DFT results

[r²SCAN] Mg2CoH5 (P4/nmm), (201) surface, no spin: specific surface energy = 0.77 J m-2
[the RPA on formation and cohesion (on r²SCAN's orbitals)] Ba₄P₂O (I4/mmm, no. 139): atomisation energy per atom within the random phase approximation (RPA) = 3.99 eV per atom, RPA formation energy = -1.65 eV per atom
[r²SCAN] calcium lanthanum hydride CaLa₂H₈ (Immm, no. 71): net spin moment = 0.00 Bohr magnetons per atom
[the RPA on formation and cohesion (on r²SCAN's orbitals)] P3N3Br3F3 (Cmc21): atomisation energy per atom within the random phase approximation (RPA) = 3.52 eV per atom, RPA formation energy = -1.02 eV per atom
[r²SCAN] Eu2Ni2Ir (Immm): net spin moment = 2.70 Bohr magnetons per atom
[r²SCAN+U] manganese tin oxide MnSnO₄ (Cmmm, no. 65): shear modulus = 110 GPa, E = 283 GPa
[r²SCAN] lithium scandium fluoride Li₄ScF₇ (P1̄, no. 2): heat of formation = -3.44 eV per atom
[rev-vdW-DF2] BiSbTe₃ (R3m, no. 160): cell volume per atom = 33.8 Å^3/atom
[r²SCAN] alpha-sodium iridate: ρ = 7.06 g/cm³, energy above the lowest-energy combination of other phases = 8 meV atom⁻¹, E_coh = 4.34 eV per atom, N(EF) = 0.15 per eV per atom
[r²SCAN] Mg₄Te₃Se (P4̄m2, no. 115): shear modulus = 14 GPa, E = 39 GPa
[r²SCAN] Ta3Nb2B6 (Cmmm), (101) surface: specific surface energy = 3.08 J m-2
[PBEsol with spin-orbit coupling] calcium arsenide CaAs₃ (P1̄, no. 2): PBEsol+SOC band gap = 0.00 eV